{"compound": "N on C's site with added H near the interface of nitrided SiO2 on the polar faces of 4H-SiC", "system": "4H-SiC (0001) Si-face/SiO2 after nitridation, interface 1, 1.4 Å into the 4H-SiC", "method": "HSE06 hybrid DFT", "remark": "one site in one model; a metastable level; its depth differs with its charge; this method missed its lab check", "defect level (+2/+1) above EV of 4H-SiC [eV]": 2.85, "defect level (+1/0) above EV of 4H-SiC [eV]": 1.42}